Calculated properties

With r2SCAN, we obtain for VRuCoSi3 in R3m (at 6 GPa) a relative volume change of -2.913 %.

Calculations on Ga2SbSe in P4/mmm with PBEsol yield an electronic density of states near the Fermi level (within about 0.2 eV) of 0.334 states/eV per atom.

With r2SCAN, we obtain for Ca2RhAgN in P4/mmm a lattice constant a of 5.024 Å, a cell parameter along the c axis of 3.791 Å, a ρ_calc of 5.292 g/cc, an average distance from each atom to its closest neighbor of 2.392 Å and a mean interatomic distance between rhodium and its 2 nearest neighbouring atoms of 1.896 Å.

With SevenNet-0+D3(BJ) (machine-learned potential), we obtain for HfAs2O6F2 in P-3m1 (remark: without LO-TO splitting) an ω_max(Γ) of 988 cm⁻¹.

With PET-OMat-S (machine-learned potential), we obtain for K4H2ClBr in P2/m (+3% biaxial strain in the (001) plane) an elastic strain energy of 3.979 meV atom⁻¹ and an average in-plane normal stress (+ tensile, − compressive) of 0.707 GPa.

Calculations on ordered In0.5Ga0.5S in P3m1 with LDA yield a formation enthalpy of -0.63 eV atom⁻¹.

With r2SCAN, we obtain for Ca4PbTe5 in I4/mmm (+5.4% shear strain between [100] and [001]) an elastic strain energy of 5.507 meV atom⁻¹ and a shear component of the stress tensor of 0.989 GPa.

With PET-OMat-S (machine-learned potential), we obtain for NaHS in P2_1/m an average volume per atom of 17.5 Å³ per atom.